amorphous indium-gallium oxide (1:2 In:Ga), O atom (of a hydroxyl; neighbours Ga at 2.09 Å (which has 5 O), In at 2.23 Å (5 O), In at 2.35 Å (6 O); H at 1.007 Å; 1.01 Å from the defect) at interstitial H (charge +1; as a hydroxyl; nearest metals Ga at 2.3 Å, In at 2.4 Å, In at 2.6 Å, Ga at 2.7 Å and In at 2.9 Å) by r2SCAN (remark: not checked against measurements; a learned potential made the glass; without the cell's charged background, about 0.2 eV higher per unit of positive charge; with the core hole its sign may differ) → O 1s BE shift (initial state only) vs. mean O BE of the defect-free film 0.25 eV, initial-state O 1s core-level shift (CLS) from the same atom's binding energy in the pristine structure 0.97 eV
amorphous gallium-zinc oxide (1:1 Ga:Zn), O atom (bonded to 1 Ga and 3 Zn; 3.69 Å from the defect) at interstitial H (charge +1; as a hydroxyl; nearest metals Zn at 2.4 Å, Zn at 2.4 Å, Zn at 2.6 Å, Ga at 2.7 Å and Zn at 2.7 Å) by r2SCAN (remark: not checked against measurements; a learned potential made the glass; includes a lasting rearrangement of the glass; without the cell's charged background, about 0.2 eV higher per unit of positive charge; with the core hole its sign may differ) → O 1s BE shift (initial state only) vs. mean O BE of the defect-free film 0.02 eV, initial-state O 1s core-level shift (CLS) from the same atom's binding energy in the pristine structure -0.13 eV
amorphous Ga-Zn oxide (Ga:Zn = 1:5), O atom (bonded to 4 Zn; 3.07 Å from the defect) at interstitial H (charge +1; as a hydroxyl; nearest metals Zn at 2.4 Å, Zn at 2.4 Å, Zn at 2.5 Å, Zn at 2.6 Å and Zn at 2.8 Å) by r2SCAN (remark: not checked against measurements; a learned potential made the glass; includes a lasting rearrangement of the glass; without the cell's charged background, about 0.2 eV higher per unit of positive charge; with the core hole its sign may differ) → O 1s BE shift (initial state only) vs. mean O BE of the defect-free film -0.80 eV, initial-state O 1s core-level shift (CLS) from the same atom's binding energy in the pristine structure -0.56 eV
a-In–Ga–Zn–O with cation ratio In:Ga:Zn = 4:1:1, O atom (bonded to 4 In; 3.78 Å from the defect) at interstitial H (charge -1; as H on metal; nearest metals Zn at 1.7 Å, In at 1.9 Å, In at 3.1 Å, Zn at 3.2 Å and In at 3.2 Å) by r2SCAN (remark: not checked against measurements; a learned potential made the glass; usually not the lowest form at this charge; without the cell's charged background, about 0.2 eV higher per unit of positive charge; with the core hole its sign may differ) → O 1s BE shift (initial state only) vs. mean O BE of the defect-free film -0.04 eV, initial-state O 1s core-level shift (CLS) from the same atom's binding energy in the pristine structure 0.08 eV
amorphous indium-gallium oxide (3:1 In:Ga), O atom (neighbours Ga at 1.87 Å (which has 4 O), Ga at 1.94 Å (3 O), In at 2.21 Å (6 O); 3.27 Å from the defect) at an O vacancy (charge 0; the missing O was bonded to 2 In and 2 Ga; nearest metals Ga at 1.5 Å, Ga at 1.7 Å, In at 2.5 Å, In at 2.7 Å and In at 3.6 Å) by r2SCAN (remark: not checked against measurements; a learned potential made the glass; with the core hole its sign may differ) → O 1s BE shift (initial state only) vs. mean O BE of the defect-free film 0.15 eV, initial-state O 1s core-level shift (CLS) from the same atom's binding energy in the pristine structure -0.28 eV
amorphous indium-gallium oxide (1:5 In:Ga), O atom (bonded to 3 Ga; 3.80 Å from the defect) at an O vacancy (charge 0; the missing O was bonded to 3 Ga; nearest metals Ga at 1.5 Å, Ga at 1.7 Å, Ga at 1.9 Å, Ga at 3.6 Å and Ga at 3.6 Å) by r2SCAN (remark: not checked against measurements; a learned potential made the glass; with the core hole its sign may differ) → O 1s BE shift (initial state only) vs. mean O BE of the defect-free film 0.49 eV, initial-state O 1s core-level shift (CLS) from the same atom's binding energy in the pristine structure -0.09 eV
amorphous In-Ga-Zn oxide (In:Ga:Zn = 1:4:1), O atom (bonded to 3 Ga; 3.38 Å from the defect) at interstitial H (charge -1; as H on metal; nearest metals Ga at 1.7 Å, Zn at 1.9 Å, Ga at 2.5 Å, Ga at 2.6 Å and Ga at 3.2 Å) by r2SCAN (remark: not checked against measurements; a learned potential made the glass; usually not the lowest form at this charge; without the cell's charged background, about 0.2 eV higher per unit of positive charge; with the core hole its sign may differ) → O 1s BE shift (initial state only) vs. mean O BE of the defect-free film -0.46 eV, initial-state O 1s core-level shift (CLS) from the same atom's binding energy in the pristine structure -0.15 eV
amorphous indium-gallium oxide (1:1 In:Ga), O atom (bonded to 2 In and 1 Ga; 3.55 Å from the defect) at interstitial H (charge +1; as a hydroxyl; nearest metals In at 2.6 Å, In at 2.6 Å, In at 3.0 Å, In at 3.4 Å and In at 3.4 Å) by r2SCAN (remark: not checked against measurements; a learned potential made the glass; without the cell's charged background, about 0.2 eV higher per unit of positive charge; with the core hole its sign may differ) → O 1s BE shift (initial state only) vs. mean O BE of the defect-free film 0.13 eV, initial-state O 1s core-level shift (CLS) from the same atom's binding energy in the pristine structure 0.17 eV
amorphous indium-zinc oxide (2:1 In:Zn), O atom (bonded to 3 In; 3.13 Å from the defect) at interstitial H (charge +1; as a hydroxyl; nearest metals Zn at 2.3 Å, In at 2.6 Å, In at 2.7 Å, In at 2.8 Å and In at 3.0 Å) by r2SCAN (remark: not checked against measurements; a learned potential made the glass; without the cell's charged background, about 0.2 eV higher per unit of positive charge; with the core hole its sign may differ) → O 1s BE shift (initial state only) vs. mean O BE of the defect-free film -0.04 eV, initial-state O 1s core-level shift (CLS) from the same atom's binding energy in the pristine structure 0.06 eV
amorphous indium-zinc oxide (1:2 In:Zn), O atom (bonded to 2 In and 2 Zn; 2.76 Å from the defect) at an O vacancy with two H 4.3 Å away (charge 0; as two H on metals; the missing O was bonded to 4 In; the metals nearest to the vacant site are In at 2.2 Å, In at 2.7 Å, In at 2.7 Å, In at 2.9 Å and Zn at 3.0 Å) by r2SCAN (remark: not checked against measurements; a learned potential made the glass; includes a lasting rearrangement of the glass; with the core hole its sign may differ) → O 1s BE shift (initial state only) vs. mean O BE of the defect-free film -0.07 eV, initial-state O 1s core-level shift (CLS) from the same atom's binding energy in the pristine structure -0.16 eV
amorphous In-Ga-Zn oxide (In:Ga:Zn = 3:2:1), O atom (bonded to 3 In and 1 Ga; 2.95 Å from the defect) at an O vacancy holding one H (charge -1; as H on metal; the missing O was bonded to 2 In and 1 Ga; nearest metals Ga at 1.7 Å, In at 1.8 Å, In at 2.2 Å, Ga at 3.1 Å and Ga at 3.4 Å) by r2SCAN (remark: not checked against measurements; a learned potential made the glass; it may ionize in a larger cell; metals trap two of the electrons, and in HSE06 such forms are almost never as stable as charge +1; without the cell's charged background, about 0.2 eV higher per unit of positive charge; with the core hole its sign may differ) → O 1s BE shift (initial state only) vs. mean O BE of the defect-free film 0.27 eV, initial-state O 1s core-level shift (CLS) from the same atom's binding energy in the pristine structure 0.24 eV
a-In–Ga–Zn–O with cation ratio In:Ga:Zn = 3:1:1, O atom (bonded to 3 In and 1 Zn; 3.61 Å from the defect) at an O vacancy holding one H (charge +1; as H on metal; the missing O was bonded to 2 In, 1 Ga and 1 Zn; nearest metals Ga at 1.8 Å, Zn at 2.3 Å, In at 2.6 Å, In at 2.9 Å and In at 3.1 Å) by r2SCAN (remark: not checked against measurements; a learned potential made the glass; without the cell's charged background, about 0.2 eV higher per unit of positive charge; with the core hole its sign may differ) → O 1s BE shift (initial state only) vs. mean O BE of the defect-free film -0.03 eV, initial-state O 1s core-level shift (CLS) from the same atom's binding energy in the pristine structure 0.01 eV
amorphous indium-gallium oxide (2:1 In:Ga), O atom (bonded to 3 In and 1 Ga; 3.20 Å from the defect) at an O vacancy (charge 0; the missing O was bonded to 2 In and 1 Ga; nearest metals Ga at 1.6 Å, In at 1.9 Å, In at 2.6 Å, Ga at 3.1 Å and In at 3.6 Å) by r2SCAN (remark: not checked against measurements; a learned potential made the glass; with the core hole its sign may differ) → O 1s BE shift (initial state only) vs. mean O BE of the defect-free film -0.18 eV, initial-state O 1s core-level shift (CLS) from the same atom's binding energy in the pristine structure -0.10 eV
a-In–Ga–Zn–O with cation ratio In:Ga:Zn = 2:1:1, O atom (bonded to 1 In, 1 Ga and 1 Zn; to 1 In, 1 Ga and 2 Zn without the defect; 2.56 Å from the defect) at interstitial H (charge -1; as H on metal; nearest metals In at 1.8 Å, In at 1.9 Å, Zn at 2.7 Å, Zn at 3.0 Å and In at 3.2 Å) by r2SCAN (remark: not checked against measurements; a learned potential made the glass; usually not the lowest form at this charge; without the cell's charged background, about 0.2 eV higher per unit of positive charge; with the core hole its sign may differ) → O 1s BE shift (initial state only) vs. mean O BE of the defect-free film -0.34 eV, initial-state O 1s core-level shift (CLS) from the same atom's binding energy in the pristine structure -0.38 eV
amorphous gallium-zinc oxide (2:1 Ga:Zn), O atom (bonded to 1 Ga and 2 Zn; 3.95 Å from the defect) at interstitial H (charge +1; as a hydroxyl; nearest metals Ga at 2.3 Å, Zn at 2.6 Å, Zn at 2.6 Å, Ga at 3.1 Å and Zn at 3.1 Å) by r2SCAN (remark: not checked against measurements; a learned potential made the glass; without the cell's charged background, about 0.2 eV higher per unit of positive charge; with the core hole its sign may differ) → O 1s BE shift (initial state only) vs. mean O BE of the defect-free film -0.08 eV, initial-state O 1s core-level shift (CLS) from the same atom's binding energy in the pristine structure 0.35 eV
amorphous gallium-zinc oxide (1:2 Ga:Zn), O atom (bonded to 2 Ga and 1 Zn; 3.18 Å from the defect) at interstitial H (charge -1; as a hydroxyl; nearest metals Zn at 2.4 Å, Zn at 2.6 Å, Zn at 2.6 Å, Zn at 2.6 Å and Zn at 2.7 Å) by r2SCAN (remark: not checked against measurements; a learned potential made the glass; metals trap two of the electrons, and in HSE06 such forms are almost never as stable as charge +1; includes a lasting rearrangement of the glass; without the cell's charged background, about 0.2 eV higher per unit of positive charge; with the core hole its sign may differ) → O 1s BE shift (initial state only) vs. mean O BE of the defect-free film -0.20 eV, initial-state O 1s core-level shift (CLS) from the same atom's binding energy in the pristine structure 0.06 eV
amorphous In-Ga-Zn oxide (In:Ga:Zn = 1:2:1), O atom (bonded to 1 In, 2 Ga and 1 Zn; 2.51 Å from the defect) at an O vacancy with one H 3.5 Å away (charge -1; as H on metal; the missing O was bonded to 1 In and 2 Ga; the metals nearest to the vacant site are In at 1.5 Å, Ga at 1.7 Å, In at 2.6 Å, Ga at 2.9 Å and Ga at 3.2 Å) by r2SCAN (remark: not checked against measurements; a learned potential made the glass; metals trap two of the electrons, and in HSE06 such forms are almost never as stable as charge +1; without the cell's charged background, about 0.2 eV higher per unit of positive charge; with the core hole its sign may differ) → O 1s BE shift (initial state only) vs. mean O BE of the defect-free film 0.02 eV, initial-state O 1s core-level shift (CLS) from the same atom's binding energy in the pristine structure -0.08 eV
low-density amorphous InGaZnO₄ (5.24 g/cm³), O atom (bonded to 1 In and 2 Ga; 3.28 Å from the defect) at an O vacancy with one H 2.3 Å away (charge +1; as H on metal; the missing O was bonded to 1 In, 1 Ga and 1 Zn; the metals nearest to the vacant site are In at 2.1 Å, Zn at 2.4 Å, Ga at 3.3 Å, In at 3.5 Å and Zn at 3.7 Å) by r2SCAN (remark: not checked against measurements; a learned potential made the glass; includes a lasting rearrangement of the glass; without the cell's charged background, about 0.2 eV higher per unit of positive charge; with the core hole its sign may differ) → O 1s BE shift (initial state only) vs. mean O BE of the defect-free film 1.10 eV, initial-state O 1s core-level shift (CLS) from the same atom's binding energy in the pristine structure 0.26 eV
amorphous gallium-zinc oxide (5:1 Ga:Zn), O atom (bonded to 2 Ga and 1 Zn; 3.94 Å from the defect) at interstitial H (charge -1; as H on metal; nearest metals Ga at 1.7 Å, Ga at 1.9 Å, Ga at 2.7 Å, Ga at 3.3 Å and Ga at 3.4 Å) by r2SCAN (remark: not checked against measurements; a learned potential made the glass; usually not the lowest form at this charge; without the cell's charged background, about 0.2 eV higher per unit of positive charge; with the core hole its sign may differ) → O 1s BE shift (initial state only) vs. mean O BE of the defect-free film -0.42 eV, initial-state O 1s core-level shift (CLS) from the same atom's binding energy in the pristine structure 0.01 eV
a-In–Ga–Zn–O with cation ratio In:Ga:Zn = 2:3:1, O atom (bonded to 1 In and 2 Ga; 2.82 Å from the defect) at interstitial H (charge -1; as H on metal; nearest metals Ga at 1.6 Å, In at 1.9 Å, Ga at 2.9 Å, In at 3.3 Å and Ga at 3.4 Å) by r2SCAN (remark: not checked against measurements; a learned potential made the glass; usually not the lowest form at this charge; includes a lasting rearrangement of the glass; without the cell's charged background, about 0.2 eV higher per unit of positive charge; with the core hole its sign may differ) → O 1s BE shift (initial state only) vs. mean O BE of the defect-free film -0.55 eV, initial-state O 1s core-level shift (CLS) from the same atom's binding energy in the pristine structure 0.06 eV
amorphous indium-zinc oxide (1:5 In:Zn), O atom (bonded to 1 In and 3 Zn; 2.81 Å from the defect) at interstitial H (charge -1; as H on metal; nearest metals Zn at 1.7 Å, Zn at 1.7 Å, Zn at 1.7 Å, Zn at 3.3 Å and Zn at 3.4 Å) by r2SCAN (remark: not checked against measurements; a learned potential made the glass; usually not the lowest form at this charge; without the cell's charged background, about 0.2 eV higher per unit of positive charge; with the core hole its sign may differ) → O 1s BE shift (initial state only) vs. mean O BE of the defect-free film -0.07 eV, initial-state O 1s core-level shift (CLS) from the same atom's binding energy in the pristine structure -0.11 eV
amorphous Ga₂O₃, O atom (bonded to 3 Ga; 3.34 Å from the defect) at interstitial H (charge +1; as a hydroxyl; nearest metals Ga at 2.3 Å, Ga at 2.4 Å, Ga at 2.7 Å, Ga at 2.7 Å and Ga at 3.0 Å) by r2SCAN (remark: not checked against measurements; a learned potential made the glass; without the cell's charged background, about 0.2 eV higher per unit of positive charge; with the core hole its sign may differ) → O 1s BE shift (initial state only) vs. mean O BE of the defect-free film -0.17 eV, initial-state O 1s core-level shift (CLS) from the same atom's binding energy in the pristine structure 0.10 eV
a-In–Ga–Zn–O with cation ratio In:Ga:Zn = 1:3:6, O vacancy holding two H (charge +2) by r2SCAN (remark: not checked against measurements; a learned potential made the glass; without the cell's charged background, about 0.2 eV higher per unit of positive charge; with the core hole its sign may differ; some sites aren't minima in HSE06; some sites include a lasting rearrangement of the glass) → O 1s core-level shift ΔE_B in the initial-state approximation, averaged over O within 4 Å of the defect excluding hydroxyl groups and referenced to those atoms without the defect (mean value for 8 sites) 0.19 eV, initial-state O 1s BE shift (avg. over non-OH O within 4 Å of the defect vs. same atoms without it, min. of 8 sites) 0.15 eV, highest of 8 per-site averages of the initial-state O 1s XPS binding energy shift for non-hydroxyl oxygen within 4 Å of the defect, with respect to the same atoms in its absence 0.23 eV
amorphous indium-zinc oxide (1:1 In:Zn), O atom (bonded to 4 Zn; 3.49 Å from the defect) at an O vacancy (charge +2; the missing O was bonded to 1 In and 2 Zn; nearest metals Zn at 2.0 Å, In at 2.1 Å, Zn at 2.4 Å, Zn at 3.4 Å and Zn at 3.4 Å) by r2SCAN (remark: not checked against measurements; a learned potential made the glass; includes a lasting rearrangement of the glass; without the cell's charged background, about 0.2 eV higher per unit of positive charge; with the core hole its sign may differ) → O 1s BE shift (initial state only) vs. mean O BE of the defect-free film 0.23 eV, initial-state O 1s core-level shift (CLS) from the same atom's binding energy in the pristine structure 0.18 eV
a-In–Ga–Zn–O with cation ratio In:Ga:Zn = 1:1:4, O atom (neighbours Zn at 1.84 Å (which has 3 O), Zn at 1.96 Å (5 O), In at 2.13 Å (5 O)), quenched, defect-free, sample ID 5 by r2SCAN (remark: not checked against measurements; a learned potential made the glass) → O 1s BE shift (initial state only) vs. mean O BE of the defect-free film -0.13 eV
a-In–Ga–Zn–O with cation ratio In:Ga:Zn = 10:1:1, O atom (bonded to 4 In; 2.46 Å from the defect) at an O vacancy holding one H (charge +1; as H on metal; the missing O was bonded to 3 In and 1 Zn; nearest metals In at 2.2 Å, In at 2.3 Å, Zn at 2.7 Å, In at 2.7 Å and Zn at 3.6 Å) by r2SCAN (remark: not checked against measurements; a learned potential made the glass; without the cell's charged background, about 0.2 eV higher per unit of positive charge; with the core hole its sign may differ) → O 1s BE shift (initial state only) vs. mean O BE of the defect-free film 0.68 eV, initial-state O 1s core-level shift (CLS) from the same atom's binding energy in the pristine structure 0.04 eV
a-In–Ga–Zn–O with cation ratio In:Ga:Zn = 4:2:3, O atom (bonded to 2 In and 1 Zn; 2.97 Å from the defect) at an O vacancy with one H 2.2 Å away (charge -1; as H on metal; the missing O was bonded to 1 In, 1 Ga and 2 Zn; the metals nearest to the vacant site are Zn at 1.4 Å, Ga at 1.5 Å, Zn at 2.0 Å, In at 2.4 Å and Zn at 3.4 Å) by r2SCAN (remark: not checked against measurements; a learned potential made the glass; it may ionize in a larger cell; metals trap two of the electrons, and in HSE06 such forms are almost never as stable as charge +1; without the cell's charged background, about 0.2 eV higher per unit of positive charge; with the core hole its sign may differ) → O 1s BE shift (initial state only) vs. mean O BE of the defect-free film -0.10 eV, initial-state O 1s core-level shift (CLS) from the same atom's binding energy in the pristine structure 0.22 eV
a-In–Ga–Zn–O with cation ratio In:Ga:Zn = 2:1:3, O atom (neighbours Zn at 1.90 Å (which has 4 O), In at 2.08 Å (5 O), In at 2.15 Å (6 O), In at 2.28 Å (6 O)), quenched, defect-free, sample ID 3 by r2SCAN (remark: not checked against measurements; a learned potential made the glass) → O 1s BE shift (initial state only) vs. mean O BE of the defect-free film 0.08 eV
amorphous In-Zn oxide (In:Zn = 5:1), O atom (bonded to 3 In and 1 Zn; 3.91 Å from the defect) at an O vacancy holding one H (charge +1; as H on metal; the missing O was bonded to 4 In; nearest metals In at 2.0 Å, In at 2.4 Å, In at 2.4 Å, In at 2.9 Å and In at 3.4 Å) by r2SCAN (remark: not checked against measurements; a learned potential made the glass; without the cell's charged background, about 0.2 eV higher per unit of positive charge; with the core hole its sign may differ) → O 1s BE shift (initial state only) vs. mean O BE of the defect-free film 0.06 eV, initial-state O 1s core-level shift (CLS) from the same atom's binding energy in the pristine structure 0.21 eV
a-In–Ga–Zn–O with cation ratio In:Ga:Zn = 1:3:2, O atom (bonded to 4 Zn; to 1 Ga and 3 Zn without the defect; 2.18 Å from the defect) at an O vacancy holding two H (charge +2; as one H on metal and a hydroxyl; the missing O was bonded to 2 Ga and 2 Zn; nearest metals Zn at 1.5 Å, Ga at 1.9 Å, Zn at 2.2 Å, Ga at 2.3 Å and Ga at 3.3 Å) by r2SCAN (remark: not checked against measurements; a learned potential made the glass; without the cell's charged background, about 0.2 eV higher per unit of positive charge; with the core hole its sign may differ) → O 1s BE shift (initial state only) vs. mean O BE of the defect-free film -0.88 eV, initial-state O 1s core-level shift (CLS) from the same atom's binding energy in the pristine structure -0.44 eV